According to Boltzmann equation in r2SCAN+U, V$_{3}$MgO$_{7}$ (Pnma) (remark: without scattering by spins) has an average κ$_{lat}$ (r2SCAN+U, 300 K, grain size 20 nm) of 1.81 W/m-K.